formula; system; method; remark; quadrupole coupling C_Q of ¹⁷O [MHz]
amorphous In-Ga-Zn oxide (In:Ga:Zn = 2:1:3); "O atom (bonded to 2 In, 1 Ga and 1 Zn; 2.78 Å from the defect) at an O vacancy (charge +2; the missing O was bonded to 2 In and 1 Zn; nearest metals In at 2.3 Å, In at 2.5 Å, Zn at 2.8 Å, Ga at 2.9 Å and Ga at 3.0 Å)"; HSE06 on r2SCAN geometries; "such values missed their lab check; a learned potential made the glass"; 4.64